Simulation summary

At the DFT-r2SCAN level, Li1 Mg2 N6 Ta1 Zr2 (space group Fdd2, orthorhombic) shows a magnetic moment of 0.0 μB per atom.
At the DFT-r2SCAN level, Ga2 Ir2 Si1 (space group Pbcn, orthorhombic) shows a ρ of 12.30 g cm⁻³, a cohesive energy of 5.49 eV per atom and a D(EF) of 0.027 per eV per atom.
According to DFT-r2SCAN, Br4 S4 Sb3 Y1 (space group Pm, monoclinic) has a ρ of 4.46 g cm⁻³, a decomposition energy ΔEd (compound minus competing phases) of 41 meV atom⁻¹ and a cohesive energy of 3.33 eV per atom.
According to RPBE, a (010)-oriented surface of C40 Si39 Ti1 (space group Pm, monoclinic) has a ΔE_C (RPBE) of 2.16 eV.
At the DFT-r2SCAN level, a (010)-oriented surface of Ga1 Si1 Ta1 (space group Cmcm, orthorhombic) (remark: on (010), next to Si and Ta) shows a r2SCAN energy of H₂ fragments coadsorbed on neighboring sites of 0.05 eV.
At the r2SCAN+rVV10 level, AcCuTeSe (space group P21/c) shows a bulk modulus B of 58 GPa.
According to DFT-PBEsol, Be2 Cl3 F1 (space group I4₁/acd, tetragonal) has a magnetic moment of 0.0 μB per atom.
According to DFT-r2SCAN, Hf1 Ta1 Tc2 (space group Fm3̄m, cubic) has a ΔEf of -0.6 eV per atom.
According to DFT-r2SCAN, MgZrS2 (space group P63/mmc) has a ρ of 4.21 g cm⁻³, a decomposition energy ΔEd (compound minus competing phases) of 75 meV atom⁻¹ and a cohesive energy of 5.02 eV per atom.
At the r2SCAN+rVV10 level, Sb2 Zn1 Zr5 (space group Cmcm, orthorhombic) shows a magnetic moment of 0.0 μB per atom.
According to DFT-r2SCAN, a (001)-oriented surface of Ge5 Pd15 Pt1 Te6 (space group Cm, monoclinic) has an E_surf of 0.4 J/m².
At the DFT-r2SCAN level, Au1 Bi1 K2 (space group Cmcm, orthorhombic) shows a rigidity modulus of 7 GPa and an elastic modulus (E) of 19 GPa.
According to DFT-r2SCAN, a (103)-oriented surface of Au2 Cu1 (space group I4/mmm, tetragonal) has an E_surf of 1.0 J/m².
According to G0W0 with spin-orbit coupling, O12 S1 Y2 Zr5 (space group P2₁/m, monoclinic) has a calculated band gap of 5.2 eV.
According to r2SCAN+rVV10, with faces that a learned potential relaxed and DFT didn't, Ge1 O3 Zn1 (space group P4/mbm, tetragonal) has a formation energy of a 5 nm nanoparticle from MLIP-relaxed slabs (no DFT relaxation) of -1.581 eV per atom.
At the DFT-r2SCAN level, a (111)-oriented surface of F1 Pb26 Rb1 Se26 (space group I4mm, tetragonal) (remark: perhaps lowered by a distortion) shows an E_surf of 0.3 J/m².
According to the study of doping limits (r2SCAN, against HSE06's band edges), Ge9 Sn1 (space group P1̄, triclinic) has an E_CBM − E_pin for n-type doping of -0.61 eV.
According to DFT-r2SCAN, F1 Fe1 O4 S1 (space group P4/n, tetragonal) has a cell volume per atom of 11 Å³ per atom.
At the DFT-r2SCAN level, a (131)-oriented surface of Hf3 Mo1 N6 Sc2 (space group C2/m, monoclinic) shows an E_surf of 1.6 J/m².
According to DFT-r2SCAN, a (21̄1̄2)-oriented surface of Ba1 Bi1 O6 Sb1 (space group P312, trigonal) has an E_surf of 0.8 J/m².
According to DFT-r2SCAN, a (101̄)-oriented surface of Bi1 O5 Sc1 Si1 (space group P2₁/c, monoclinic) has an E_surf of 1.0 J/m².
According to r2SCAN+rVV10, K1 Ni3 Si6 (space group P3̄m1, trigonal) has a cell volume per atom of 16 Å³ per atom.
According to DFT-r2SCAN, a dilute P impurity in Ge3 Sb1 Te2 (space group P3m1, trigonal) has a solution energy of P of -0.33 eV, a phosphorus solution energy E_sol at saturation of -0.28 eV, a misfit volume of P of -3.2 Å^3 and an enthalpy of solution at saturation relative to that from the pure element of 0.05 eV.
According to DFT-r2SCAN, Al2 As1 Be1 In1 Se4 (space group P1, triclinic) has a ρ of 4.36 g cm⁻³, a decomposition energy ΔEd (compound minus competing phases) of 37 meV atom⁻¹ and a cohesive energy of 3.75 eV per atom.